We ran r2SCAN+rVV10 on Sr$_2$MnO$_3$Cl(100) surface (#129) (7.7 Å film) and found that its largest single-site spin moment (m$_{max}$) is 3.416 Bohr magnetons.

We ran PET-MAD-S 1.6 (machine-learned potential) on InGa3N2Sb2 (R3m) and found that its mean atomic volume is 20.5 Å³/atom.

When RuRh$_3$ (#139) is calculated with PBEsol, the formation enthalpy is 0.03 eV atom⁻¹.

When VNi$_3$(100) surface (#59) (4.0 Å film) is calculated with HSE06, the work function is 5.01 eV.

We ran PBEsol on Ga$_2$SnTe(110) surface (#122) (8.7 Å film) and found that its ionization energy is 4.42 eV.

When neutral Ti on the Sn site ($\mathrm{Ti_{Sn}}$) in Ti$_4$SnC$_2$Se (#187) (32-atom cell, from the pure elements) is calculated with r2SCAN, the formation energy E$_f$ is 1.35 eV.

We ran HSE06 on CrMo$_2$CN$_2$ (#187) (remark: doubtful: it includes the strain energy of another functional's geometry) and found that its formation enthalpy is -0.12 eV atom⁻¹.

When Fe$_2$AgS$_3$(010) surface (#14) (9.2 Å film) is calculated with HSE06, the computed electronic band gap is 0.00 eV.

We ran r2SCAN on Si substituting for Ga in CaAg3Ga2 (P6/mmm) (1 in 12) and found that its ΔE$_{sub}$ is 0.60 eV.

We ran r2SCAN on the (100) surface of Zr2ZnN (Cmcm) (8.1 Å film) and found that its density of states within about 0.2 eV of the Fermi energy is 0.639 states/eV per atom.

We ran r2SCAN+SOC on a neutral B interstitial ($\mathrm{B_{i}}$) in Ta$_2$Pd (#129) (24-atom cell) and found that its density of states within about 0.4 eV of the Fermi energy is 0.725 states/eV per atom.

When Bi substituting for As in rock-salt InAs (Fm-3m) (1 in 16) is calculated with OFR2 (remark: doubtful: it includes the strain energy of another functional's geometry), the ΔE$_{sub}$ is 0.52 eV.